DFT results

formula & symmetry & functional & E$_{g}$ (r2SCAN+SOC) [eV] \\
\hline
monoclinic KAu(SeO$_{4}$)$_{2}$ & C2/m, no. 12 & r2SCAN+SOC & 1.92 \\
monoclinic C$_{4}$H$_{4}$O$_{4}$N$_{2}$ & P2$_{1}$/c, no. 14 & r2SCAN+SOC & 2.10 \\